PuPaP2 [#166]
functional: DFT-r2SCAN
formation energy: -1.51 eV per atom

SnAuBaTe3 [#11]
functional: r2SCAN+rVV10
formation energy: -0.76 eV per atom

SnGaSr2Se5 [#36]
functional: r2SCAN+rVV10
formation energy: -1.37 eV per atom

Tl3Bi2InSe6 [C2/m]
functional: r2SCAN+rVV10
formation energy: -0.55 eV per atom

La2RhPdGe4 [Amm2]
functional: DFT-r2SCAN
formation energy: -0.91 eV per atom

GaZn2Cu [#123]
functional: DFT-r2SCAN
formation energy: 0.01 eV per atom

BeAl2S4 [I-42m]
functional: DFT-r2SCAN
formation energy: -1.25 eV per atom

PuRa2NaO6 [#225]
functional: r2SCAN+U
formation energy: -2.73 eV per atom

K3SnF7 [Cm]
functional: DFT-r2SCAN
formation energy: -2.94 eV per atom

Tl2CsTeSe [#11]
functional: r2SCAN+rVV10
formation energy: -0.66 eV per atom

EuCrF6 [Fm-3m]
functional: r2SCAN+U
formation energy: -3.47 eV per atom

Ga4AuPdSc2 [#38]
functional: DFT-r2SCAN
formation energy: -0.72 eV per atom

K3NaAg2H6 [P-3m1]
functional: DFT-r2SCAN
formation energy: -0.16 eV per atom

Zr6ON [#148]
functional: DFT-r2SCAN
formation energy: -1.28 eV per atom

Mn3FeS6 [R-3]
functional: DFT-r2SCAN
formation energy: -0.80 eV per atom

MgYLa4 [#123]
functional: DFT-r2SCAN
formation energy: -0.03 eV per atom

La2Pd3ZnGa4 [P-4m2]
functional: DFT-r2SCAN
formation energy: -0.79 eV per atom

Cu3Na2CsP2 [#166]
functional: DFT-r2SCAN
formation energy: -0.40 eV per atom

RhNiY4 [#15]
functional: DFT-r2SCAN
formation energy: -0.40 eV per atom

AlCuPtZr [#216]
functional: DFT-r2SCAN
formation energy: -0.80 eV per atom

CrAlF5 [#71]
functional: r2SCAN+U
formation energy: -3.35 eV per atom

Au6Ag6Ba [#71]
functional: DFT-r2SCAN
formation energy: -0.22 eV per atom

AlRuCoFe [#216]
functional: DFT-r2SCAN
formation energy: -0.36 eV per atom

MnNiZnF6 [#163]
functional: r2SCAN+U
formation energy: -2.61 eV per atom

RbScI4 [C2/c]
functional: r2SCAN+rVV10
formation energy: -1.48 eV per atom

Rb3FeF6 [Fm-3m]
functional: r2SCAN+U
formation energy: -2.90 eV per atom

Al2Ag5Ca [#71]
functional: DFT-r2SCAN
formation energy: -0.11 eV per atom

ordered NiGe0.75Si0.25 [#11]
functional: DFT-r2SCAN
formation energy: -0.31 eV per atom

Ga5ZnMg [#123]
functional: DFT-r2SCAN
formation energy: 0.04 eV per atom

Na5GeP3 [#14]
functional: DFT-r2SCAN
formation energy: -0.49 eV per atom

HgBiTlCl6 [#163]
functional: r2SCAN+rVV10
formation energy: -1.08 eV per atom

AlFeMnNb [#216]
functional: DFT-r2SCAN
formation energy: -0.20 eV per atom